Calculated properties

Mg₂PdF₈(021) slab in C2/m, monoclinic, terminated by F over MgF₂; r2SCAN; filled surface states above valence top: 0.64 eV; tensile surface stress averaged over directions: 1.0 N/m
C₅H₆O₆U(101̄) slab in P2₁/c, monoclinic, terminated by a half layer of O over H (out of HCO₂), O (out of UH₂C₃O₂), a half layer of H, UH₂C₃O (out of UH₂C₃O₂), CO, CO₂ (out of HCO₂), H, a half layer of O and H; r2SCAN+rVV10; filled surface states above valence top: 1.14 eV; tensile surface stress averaged over directions: 0.0 N/m
ordered Ba₀.₅Ca₀.₅CO₃(100) slab in P2₁/m, monoclinic, terminated by O over 2 O; r2SCAN; filled surface states above valence top: 0.25 eV; tensile surface stress averaged over directions: 1.0 N/m
GaTaF₆(100) slab in Fm3̄m, cubic, terminated by F over GaTaF₄; r2SCAN; filled surface states above valence top: 0.43 eV; tensile surface stress averaged over directions: 0.0 N/m
strontium scandate(130) slab in Cmcm, orthorhombic, terminated by SrO over 2 O; r2SCAN; filled surface states above valence top: 0.12 eV; tensile surface stress averaged over directions: 2.1 N/m
titanyl sulfate(010) slab in C2/c, monoclinic, terminated by 2 O over 2 O and Ti; r2SCAN; filled surface states above valence top: 0.18 eV; tensile surface stress averaged over directions: 0.0 N/m
Sr₃AlHO₄(101) slab in I4/mcm, tetragonal, terminated by a half layer of HO₂ over Sr, O, SrAl, O, Sr, HO₂ and Sr; r2SCAN; filled surface states above valence top: 0.37 eV; empty surface states below conduction bottom: 1.40 eV; tensile surface stress averaged over directions: 0.8 N/m
Ba₂CdB₆O₁₂(101̄1) slab in R3̄, rhombohedral, terminated by O over O; r2SCAN; filled surface states above valence top: 0.56 eV; tensile surface stress averaged over directions: -0.3 N/m
barium triselenide(001) slab in P4̄2₁m, tetragonal, terminated by 2 Se over Se; r2SCAN+rVV10; filled surface states above valence top: 0.42 eV; tensile surface stress averaged over directions: 0.5 N/m
K2TiF6 in P-3m1, (01-11) surface, ending in 2 F over F; r2SCAN; filled surface states above valence top: 0.21 eV; tensile surface stress averaged over directions: 0.4 N/m
pyrite-type magnesium ditelluride(210) slab, terminated by a half layer of Te over a half layer of Mg, a half layer of Te and Te; r2SCAN+rVV10; filled surface states above valence top: 0.10 eV; tensile surface stress averaged over directions: 0.6 N/m
octalithium silicate(101̄0) slab in P6₃cm, hexagonal, terminated by Li over LiO; r2SCAN; filled surface states above valence top: 0.17 eV; empty surface states below conduction bottom: 1.26 eV; tensile surface stress averaged over directions: 0.3 N/m
NaLa₂IrO₆(010) slab in P2₁/c, monoclinic, terminated by O over O and La; r2SCAN; filled surface states above valence top: 0.11 eV; tensile surface stress averaged over directions: -0.2 N/m
calcite (calcium carbonate), (101̄4) surface plane, terminated by O over CaCO; r2SCAN; filled surface states above valence top: 0.36 eV; empty surface states below conduction bottom: 0.13 eV; tensile surface stress averaged over directions: 0.9 N/m
YCrS₃(121) slab in Pnma, orthorhombic, terminated by 3 S over S; r2SCAN; filled surface states above valence top: 0.58 eV; tensile surface stress averaged over directions: 1.0 N/m
indium sulfide(110) slab in I4₁/amd, tetragonal, terminated by a half layer of In₃S₆ over In; r2SCAN; filled surface states above valence top: 0.38 eV; tensile surface stress averaged over directions: 0.9 N/m
Bi₆TeO₁₂(213̄4) slab in R3̄, rhombohedral, terminated by 2 O over 2 O and Bi₆TeO₄; r2SCAN; filled surface states above valence top: 0.42 eV; empty surface states below conduction bottom: 0.24 eV; tensile surface stress averaged over directions: 0.8 N/m
rhombohedral NaAsF6 in R-3, (10-14) surface, ending in F over F; r2SCAN; filled surface states above valence top: 0.67 eV; tensile surface stress averaged over directions: 0.2 N/m
Bi2P4O13 in C2/c, (001) surface, ending in BiO over 2 O; r2SCAN; filled surface states above valence top: 0.19 eV; empty surface states below conduction bottom: 0.16 eV; tensile surface stress averaged over directions: 0.2 N/m
Sr₄SnSe₅(110) slab in I4, tetragonal, terminated by a half layer of SnSe over SrSe; r2SCAN+rVV10; filled surface states above valence top: 0.13 eV; tensile surface stress averaged over directions: 0.3 N/m
TiVO₄(101̄) slab in P2₁/c, monoclinic, terminated by 2 O over TiV; r2SCAN+U; filled surface states above valence top: 0.68 eV; tensile surface stress averaged over directions: 0.5 N/m
Sr₂GeF₈(201̄) slab in C2/m, monoclinic, terminated by F over F and Sr; r2SCAN; filled surface states above valence top: 0.77 eV; tensile surface stress averaged over directions: 0.4 N/m
Na(H₃PO₄)(HSO₄) in P2₁, monoclinic, (101̄) surface plane, terminated by NaHO over O; r2SCAN+rVV10; filled surface states above valence top: 0.19 eV; tensile surface stress averaged over directions: -0.1 N/m
MnGa₂F₆(111̄) slab in C2/c, monoclinic, terminated by F (out of GaF₄) over Ga, GaF₃ (out of GaF₄) and F; r2SCAN+U; filled surface states above valence top: 0.70 eV; empty surface states below conduction bottom: 0.12 eV; tensile surface stress averaged over directions: 0.4 N/m
strontium pyrophosphate(001) slab in Pnma, orthorhombic, terminated by SrO₂ over P; r2SCAN; filled surface states above valence top: 0.41 eV; empty surface states below conduction bottom: 0.84 eV; tensile surface stress averaged over directions: 0.2 N/m
orthorhombic-I zirconia(121) slab in Pbca, orthorhombic, terminated by O over 4 O; r2SCAN; filled surface states above valence top: 0.35 eV; tensile surface stress averaged over directions: 3.6 N/m
YScO₂S(100) slab in P4mm, tetragonal, terminated by a half layer of ScOS over YO; r2SCAN; filled surface states above valence top: 0.88 eV; tensile surface stress averaged over directions: 0.7 N/m
ordered In₀.₅GaAl₀.₅O₃(110) slab in C2/c, monoclinic, terminated by O over In; r2SCAN; filled surface states above valence top: 0.16 eV; tensile surface stress averaged over directions: 1.7 N/m
rubidium tetrachloromanganate(II) in I4/mmm, tetragonal, (110) surface plane, terminated by a half layer of Cl over Rb₂MnCl₂; r2SCAN+U+rVV10; filled surface states above valence top: 0.27 eV; tensile surface stress averaged over directions: 0.2 N/m
β-AgVO3 in Cm, (010) surface, ending in AgVO3 over AgVO3; r2SCAN; filled surface states above valence top: 0.10 eV; tensile surface stress averaged over directions: 0.2 N/m
CaSnF₆(100) slab in Fm3̄m, cubic, terminated by F over CaSnF₄; r2SCAN; filled surface states above valence top: 0.78 eV; tensile surface stress averaged over directions: 0.4 N/m
AgZn₂AlS₄(101) slab in I4̄2m, tetragonal, terminated by a half layer of Ag over S; r2SCAN; filled surface states above valence top: 0.20 eV; tensile surface stress averaged over directions: -0.2 N/m